DFT results

[r²SCAN-D4//PBE0-D3(BJ)] gas-phase reaction Al(CH2CHCH2)I2 → Al(CH2CHCH2)I + I (remark: not checked against measurements): reaction enthalpy at 298 K = 301.8 kJ/mol
[PBE0-D3(BJ) on r²SCAN+rVV10 geometries] Al2O3 (amorphous), one N2 molecule, most stable location in one simulation box, center-to-nearest-atom distance in undisturbed glass: 2.38 Å, shortest contact: N···Al 2.24 Å (remark: not checked against measurements; a learned potential made the glass; for the intact gas, which may also react with the glass): solution energy (from the free gas, negative if bound) = 0.61 eV
[r²SCAN on HSE06 geometries] α-quartz GeO2 (P3121), N on O's site, charge +1, spin 1, about C1 symmetry, nucleus: O with 2 Ge at 1.72 to 1.77 Å, 2.79 Å from the atom with the most spin (remark: a lower, rearranged state exists; in a test radical the isotropic part was over 25% off the all-electron value): isotropic ¹⁷O hyperfine coupling a = -3.96 MHz, axial ¹⁷O hyperfine coupling b (A∥ = a + 2b) = -5.05 MHz
[HSE06-D3(BJ)//r²SCAN+rVV10] biaxially strained Cl-covered Si(001)-(2×1), ε = −1.5%, reaction H2(g) + Cl* → H* + HCl(g) (exchange with a surface group; the two bonds swap partners) at a surface Si atom, 2.29 nm² supercell (remark: not checked against measurements): adsorption energy before reaction (negative if bound) = -0.05 eV, reaction energy (from the separated reactants to the separated products) = 0.73 eV, reaction energy (from the separated reactants to the adsorbed products, before desorption) = 0.56 eV, desorption energy of the gaseous product = 0.17 eV
[a collision-limit estimate on r²SCAN-D4//PBE0-D3(BJ)] gas-phase reaction ReI2 → ReI + I (remark: not checked against measurements; a ground state's spin is unsure): log10 of an upper bound on the high-pressure rate constant in s⁻¹ (200 °C) = -19.5, log10 of an upper bound on the high-pressure rate constant in s⁻¹ (300 °C) = -13.1, log10 of an upper bound on the high-pressure rate constant in s⁻¹ (400 °C) = -8.7
[PBEsol on HSE06 geometries] wurtzite AlN (P63mc), vacancy of Al next to interstitial H, charge -1, spin 1/2, about Cs symmetry, nucleus: Al with 4 N at 1.87 to 1.90 Å, 1.87 Å from the atom with the most spin: quadrupole coupling eQVzz/h of ²⁷Al = 3.75 MHz, net spin on the atom (in its Voronoi cell) = 0.003 electrons
[PBEsol + transition-state theory with r²SCAN vibrations] Ru2Si (Pnma), 0.2 at.% excess Ru (remark: the same calculation in r2SCAN missed its lab check on diffusion in compounds; a lower path may exist): Arrhenius activation energy at 300 °C of the net-transport (not tracer) diffusivity of Ru (along c) = 3.99 eV, log10 of the net-transport (not tracer) diffusivity of Ru in cm²/s at 100 °C (along c) = -54.0, log10 of the net-transport (not tracer) diffusivity of Ru in cm²/s at 300 °C (along c) = -35.1, log10 of the net-transport (not tracer) diffusivity of Ru in cm²/s at 400 °C (along c) = -29.9
[RPBE//rev-vdW-DF2] reaction 1/2 [RhCl(PF3)2]2(g) + 1/2 SiH4(g) → Rh(s) + 2 PF3(g) + 1/2 SiCl2(g) + H2(g) (remark: this method missed its lab check, putting depositions too far uphill): electronic reaction energy = 0.87 eV, reaction free energy with each gas at 1 bar (200 °C) = -1.15 eV, reaction free energy with each gas at 1 bar (300 °C) = -1.53 eV, reaction free energy with each gas at 1 bar (400 °C) = -1.90 eV
[PBEsol ΔSCF on r²SCAN+rVV10 geometries] Mo(110), with half a layer of O in threefold hollows (2×1), surface Mo atom (bonded to O and 10 Mo, and to O of the adsorbate; 1.1 Å below the adsorbate-free surface's top heavy atom; one of 2 alike) beside intact adsorbed MoO2Cl2, coverage 0.89 per nm² (remark: its lab check passed, but had no case like this; partly dissociated, with a bond stretched by over 18%): core-level Mo 3d5/2 binding energy (from the Fermi level, calibrated to one measured line) = 228.15 eV, core-level Mo 3d5/2 binding-energy shift (relative to the substrate's own line) = 0.25 eV
[scalar-relativistic LDA] an isolated pair of neutral C and Hg atoms, lowest electronic state found, relative to the separate atoms (remark: not checked against measurements): interaction energy (0.2 Å apart) = 7566.0 eV, interaction energy (0.25 Å apart) = 4680.5 eV, interaction energy (0.3 Å apart) = 3067.0 eV, interaction energy (0.35 Å apart) = 2072.1 eV, interaction energy (0.4 Å apart) = 1445.5 eV, interaction energy (0.45 Å apart) = 1040.7 eV
[r²SCAN+rVV10] Hf0.5Zr0.5O2, tetragonal, S.G. P42/nmc, 12.5% of cation sites occupied by Ce, 0% biaxial strain relative to the polar phase's (111) plane, lowest-energy orientation for this phase, one Hf14Zr14Ce4O64 SQS cell (remark: the tetragonal cell is distorted, and is tetragonal only on average): effective coordination number of Ce = 7.6, mean bond length of Ce = 2.303 Å, effective coordination number of Hf = 6.4, mean bond length of Hf = 2.124 Å, effective coordination number of Zr = 6.8, mean bond length of Zr = 2.163 Å
[r²SCAN] melt-quenched amorphous InGaZnO4 (quench rate 3 K/ps), Ga atom (neighbours O at 1.83, 1.87, 1.88 and 1.91 Å; nearest metal Zn at 2.98 Å; 4.57 Å from the defect) at an O vacancy (charge +1; the missing O was bonded to 2 Ga and 2 Zn; nearest metals Ga at 1.8 Å, Zn at 2.0 Å, Zn at 2.3 Å, Ga at 2.4 Å and Ga at 3.6 Å) (remark: not checked against measurements; a learned potential made the glass; this method's Ga and In couplings were 30 to 70% too small in two measured radicals; the isotropic part lacks core polarization; this form is never the stable one in HSE06): isotropic ⁶⁹Ga hyperfine coupling = 64.4 MHz, principal ⁶⁹Ga hyperfine value (smallest in size) = 62.0 MHz, principal ⁶⁹Ga hyperfine value (middle in size) = 62.2 MHz, principal ⁶⁹Ga hyperfine value (largest in size) = 68.9 MHz